First-principles data

At the PBEsol level, La₂CuSi₂ (No. 12) shows a mean distance between the copper site and the 3 closest atoms of 2.401 angstrom.